Simulation summary

## baddeleyite-type hafnium dioxide, phosphorus incorporated on the oxygen sublattice, on the O site with 4 Hf neighbours at a mean 2.20 Å, net spin 0 μB at charge +5 and 1 μB at charge +4, in a metastable form at charge +5
HSE06 + one-dimensional multiphonon theory results
remark: it has rearranged away from the named sites; one charge is never the lowest (negative U); an unsure charge correction; the carrier moves to other atoms on the way, and a lower barrier may exist; one vibration describes it poorly; other routes probably dominate; depends on where the coupling is taken; such values missed their lab check badly, and real capture can be far faster
electron capture cross-section σ_n at 300 K via direct multiphonon emission, defect charge q = +5 before capture: 1e-17 cm²
electron capture cross-section σ_n at 150 K via direct multiphonon emission, defect charge q = +5 before capture: 1.2e-17 cm²
electron capture cross-section σ_n at 450 K via direct multiphonon emission, defect charge q = +5 before capture: 1.6e-17 cm²
direct multiphonon rate coefficient for electron capture at T = 300 K into the defect with initial charge q = +5: 9.4e-11 cm³/s
E_a of the electron capture cross section around 300 K, defect initially in charge state +5: 0.01 eV